compound, space group, case, theory, remark, result
Na3VTe4, R3m, -, DFT-HSE06, -, length of lattice vector a 11.21 Å; lattice constant c 6.828 Å; mass per unit volume 4.229 g/cm3; average distance from each atom to its closest neighbor 2.773 Å; average distance from V to its 4 nearest neighbors 2.496 Å
Np2Pd2In, P4/mbm, -, MGGAC, not the ground state, density of states within about 0.2 eV of the Fermi energy 1.229 states/eV per atom; spin polarization near the Fermi level 57.97 %; highest spin magnetic moment among all atomic sites 3.624 μ_B
Sc2Mn2O7, Fd-3m, "Cd substituting for Sc, 1 in 8", r2SCAN+rVV10, -, substitution energy 8.00 eV
HfSeTe, Cm, "sheet, 2 layers", DFT-r2SCAN, doubtful: the gap is so narrow that the bands may be crossed or inverted, calculated direct band gap 0.190 eV
MoIr3, P63/mmc, "Pt_Ir defect, 1 in every 18 substituted", PET-MAD-S 1.6 (machine-learned potential), -, substitution energy 0.23 eV
Mg2WPd9, P4/mmm, -, BLYP, -, density of states within about 0.4 eV of the Fermi energy 0.679 states/eV per atom
YF3, P-3c1, -, HISS+SOC, -, calculated direct band gap 11.22 eV
TiAgCu4, F-43m, "Au_Cu defect, 1 in every 16 substituted", r2SCAN+SOC, doubtful: it includes the strain energy of another functional's geometry, substitution energy -0.07 eV
LiNbO3-type zinc metastannate, R3c, "vanadium dopant on a tin site, 1 in every 8 substituted", DFT-r2SCAN, -, length of lattice vector a 5.253 Å; lattice constant c 13.97 Å; mean dopant–neighbour distance over the 6 closest atoms 1.974 Å; per-atom volume change ΔV/V_0 -1.509 %
Ta8Mo, I4/mmm, "neutral C interstitial, 27-atom cell, from the pure elements", r2SCAN+SOC, doubtful: it includes the strain energy of another functional's geometry, ΔE_f -1.16 eV
WTi3Mo2C6(110) surface, C2/m, d_slab = 8.6 Å, DFT-HSE06, doubtful: it includes the strain energy of another functional's geometry, γ_surf 2.37 J/m2
WTi2VC4, -, "film, in (11-20) orientation,, with a thickness of about 8 Å", SOGGA, -, work function φ 4.09 eV
MgZn5STe4Se, Pm, -, DFT-HSE06, -, enthalpy of formation -0.75 eV/atom
Hf2ZrPt2Se10, Cm, -, PET-MAD-S 1.6+D3(BJ) (machine-learned potential), -, isotropic shear modulus μ (Hill approximation) 16.10 GPa; VRH Young's modulus 40.51 GPa; max. Γ phonon freq. (computed cell) 244.7 cm⁻¹; ΔE_mix vs. C2/m Hf3Pt2Se10 and C2/m Zr3Pt2Se10 -0.869 meV atom⁻¹; ν (Hill average) 0.258
Ta6FeGa2, P-62m, -, LAK, -, density of states within about 0.4 eV of the Fermi energy 0.525 states/eV per atom
Mg8PSe7, Immm, near pair, PBEsol+D3(BJ), doubtful: it includes the strain energy of another functional's geometry, pair binding energy (negative = bound) -1.282 eV
Hf2TiRu4Al, Pmmm, -, DFT (LDA), -, mean atomic volume 14.8 Å^3/atom
LiC2HO2(010) surface, P-1, d_slab = 14.1 Å, DFT-r2SCAN, -, ionisation energy 6.61 eV
D022 niobium trialuminide, -, "Pt_Nb defect, 1 in every 9 substituted", DFT-r2SCAN, -, density of states within about 0.4 eV of the Fermi energy 0.167 states/eV per atom
MnGa5, I4/mcm, "Ge_Ga defect (9-fold site), 1 in every 20 substituted", DFT-r2SCAN, -, density of states within about 0.4 eV of the Fermi energy 0.426 states/eV per atom; spin polarization near the Fermi level -48.13 %; highest spin magnetic moment among all atomic sites 2.801 μ_B
Ca2Y2Au3, R-3m, "neutral Ca vacancy, 28-atom cell, from the pure elements", MACE-MPA-0 (machine-learned potential), -, ΔE_f 1.63 eV
RhAl4Ge, I41/amd, -, SCAN+rVV10, doubtful: it includes the strain energy of another functional's geometry, enthalpy of formation -0.51 eV/atom
WNi2Cu, P4/mmm, -, DFT-r2SCAN, -, length of lattice vector a 2.653 Å; lattice constant c 6.852 Å; mass per unit volume 12.56 g/cm3; average distance from each atom to its closest neighbor 2.509 Å; shortest interatomic contact 2.478 Å
CoAgCu4, P4mm, -, WC, doubtful: it includes the strain energy of another functional's geometry, enthalpy of formation 0.15 eV/atom